formula; symmetry; case; functional; remark; substitution energy [eV]
CaMg₂MnSe₄; Fmmm, No. 69; Bi substituting for Se (BiSe) (next to 1 Ca, 4 Mg and 1 Mn), 1 in 16; DFT-LDA; doubtful: it includes the strain energy of another functional's geometry; 3.2
Cd₂OS; Pnma, No. 62; Cu substituting for Cd (CuCd) (4-fold site), 1 in 16; r2SCAN meta-GGA; -; 1.6
stannite Cu₂ZnGeTe₄; -; Sn substituting for Ge (SnGe), 1 in 4; GGA-PBEsol; -; -0.2
L12 VPd₃; -; K substituting for vanadium (K_V), 1 in 8; SevenNet-0 (machine-learned potential); -; 1.6
InTe; Fm-3m; Ca substituting for In, 1 in 16; GGA-PBEsol; -; -2.2
SrN (strontium mononitride); C2/m, No. 12; C substituting for N (CN) (6-fold site), 1 in 16; SevenNet-l3i5 (machine-learned potential); -; 3.4
K2LaYO4; P2/m, no. 10; Rb replacing K (site 2 of 2), 1 in 8; r2SCAN+SOC; -; 0.3
TiMoMn4; F-43m; Ag substituting for Ti, 1 in 4; OFR2; -; 1.8
LaZnAl₂Si; I4mm, No. 107; Sr substituting for La (SrLa), 1 in 9; MACE-MPA-0 (machine-learned potential); -; 0.7
MgSc₂Ir; Fm3̄m, No. 225; Mn substituting for Sc (MnSc), 1 in 16; SevenNet-0 (machine-learned potential); -; 1.0
Pb₂CdS₂Se; I4/mmm, No. 139; Ga substituting for Pb (GaPb), 1 in 10; GGA-PBEsol; -; 0.7
Ni3In; Pm-3m; As substituting for In, 1 in 8; PET-OMat-S (machine-learned potential); -; -0.5
alpha-Sn; Fd-3m; Nb substituting for Sn, 1 in 32; MACE-MPA-0 (machine-learned potential); -; 2.4
HfZr₂Se₃Te₃; P3m1, No. 156; S substituting for Te (STe) (site 3 of 3), 1 in 12; HSE06+D3(BJ); -; -1.2
PdAuO₂; P6₃/mmc, No. 194; Ga substituting for Au (GaAu), 1 in 8; r2SCAN meta-GGA; -; -1.1
CsCeCuS3; Cmcm; Pr substituting for Ce, 1 in 6; SevenNet-0+D3(BJ) (machine-learned potential); -; 0.3
Y₂Ni₄ZnAs₃; C222, No. 21; Cu substituting for Ni (CuNi) (site 2 of 3), 1 in 12; r2SCAN meta-GGA; -; 0.4
CoPt₂; I4/mmm, No. 139; Ni substituting for Pt (NiPt), 1 in 18; r2SCAN meta-GGA; -; 0.2
AgInSe₂ (AISe); R3̄m, No. 166; Mn substituting for Ag (MnAg), 1 in 7; r2SCAN meta-GGA; -; -1.3
Sc5Si3; P63/mcm; Sb substituting for Sc (15-fold site), 1 in 20; DFT-LDA; doubtful: it includes the strain energy of another functional's geometry; 1.3
Ta₃B₂; P4/mbm, No. 127; F substituting for B (FB), 1 in 12; r2SCAN meta-GGA; -; 1.0
Zr₃Zn₃N; Fd3̄m, No. 227; vanadium substituting for Zr, 1 in 12; DFT-LDA; doubtful: it includes the strain energy of another functional's geometry; 1.1
W₂Mo₂S₅Te₃; P3m1, No. 156; Bi substituting for Te (BiTe) (site 3 of 3), 1 in 9; SevenNet-l3i5+D3(BJ) (machine-learned potential); -; 0.7
CoGaGe; P4/nmm; Au substituting for Co, 1 in 8; r2SCAN meta-GGA; doubtful; 1.2